First-principles data

According to PBEsol, Cu2Sb-type manganese aluminum germanide (space group P4/nmm, no. 129) has a net moment of 0.6 μB/atom. Experiment gives it a saturation moment per atom of 0.567 μB (Cu2Sb type, spontaneous moment).

At the PBEsol level, the (110) surface of YInN2 (space group P4/mmm) (9.5 Å film) shows a mean distance to the nearest neighbour of 2.311 Å, a distance between the film's outermost nuclei of 7.174 Å and a shortest distance between two atoms of 2.273 Å.

At the PBEsol+D3(BJ) level, Lu<sub>4</sub>Se<sub>3</sub>S (space group Pm-3m, no. 221) shows a density of states within about 0.4 eV of the Fermi level of 0.443 states/eV per atom.

According to rev-vdW-DF2, the (010) surface of ZrTiNbN3 (space group Imm2) (4.4 Å film) (remark: doubtful: it includes the strain energy of another functional's geometry) has a surface energy of 1.6 J/m2.